Computed values

r²SCAN run on BaZnSe₂O₆ (P2₁/c, monoclinic) finished: incompressibility = 31 GPa
r2SCAN+rVV10 run on C3H5N9O3 (P21) finished: incompressibility = 21 GPa